Calculations on Ba3CaSe3Te in #38 with HLE17 (remark: doubtful) yield an effective mass of electrons of 0.51 mₑ.
With DFT-HSE06, we obtain for ordered Zr0.25Ti0.75Pd3 in #123 a density of states within about 0.4 eV of the Fermi energy of 0.518 states/eV per atom.
Calculations on Sb substituting for Te in SnTe2 in Pa-3 (1 in 16) with DFT-r2SCAN yield a substitution energy of 0.11 eV.
With DFT-r2SCAN, we obtain for Sc2Pt9Zn in P4/mmm an a of 3.958 Å and a unit-cell edge length c of 11.81 Å.
Calculations on neutral Va_O (site 5 of 8) in ordered Sn0.75Ge0.25O2 in #8 (relative to the pure elements, supercell of 36 atoms) with PBEsol+D3(BJ) (remark: doubtful: it includes the strain energy of another functional's geometry) yield a formation energy of 3.85 eV.
Calculations on neutral Va_Be (12-fold site) in Be12Nb in #139 (Nb-rich limit, 52-atom supercell) with MACE-MPA-0 (machine-learned potential) yield a formation energy of 1.44 eV.
With DFT-r2SCAN, we obtain for Ag2HgS3SnTe(010) in #8 (12.3 Å thick) a calculated VBM–CBM gap of 1.01 eV.
With HISS, we obtain for the (001) surface of TiTa6W5 in Immm (20.5 Å film) (remark: doubtful: it includes the strain energy of another functional's geometry) a specific surface energy of 3.35 J/m2.